First-principles data

According to PBEsol+SOC, GdNi2P2 in I4/mmm has a magnetic moment per atom of 1.4 Bohr magnetons per atom.
According to WC, In2CS in I-42d, tetragonal has a calculated direct band gap of 0.580 eV.
At the r2SCAN level, Mg2TlSbN4 in Pmn21, orthorhombic shows an average volume per atom of 14 Å³/atom.
According to GLLB-SC, InAl3PAs3 in Pmm2 (-2.4% uniaxial strain along [001]) has a calculated electronic band gap of 2.3 eV.